DFT results

formula; system; functional; remark; peak cross-section of the O K-edge absorption (1st of 3 peaks) [Mb]; peak cross-section of the O K-edge absorption (2nd of 3 peaks) [Mb]; peak cross-section of the O K-edge absorption (3rd of 3 peaks) [Mb]
glassy InGaZnO4; "O atom (neighbours Zn at 2.02 Å (which has 4 O), In at 2.11 Å (5 O), In at 2.12 Å (5 O), In at 2.27 Å (5 O); 2.54 Å from the defect) at an O vacancy (charge +2; the missing O was bonded to 3 In; nearest metals In at 2.1 Å, In at 2.2 Å, In at 2.2 Å, Zn at 3.0 Å and In at 3.2 Å), smeared by 1 eV, energy axis anchored to the peak position measured for ZnO"; r2SCAN with a full core hole; "not checked against measurements; a learned potential made the glass"; 0.95; 1.03; 0.50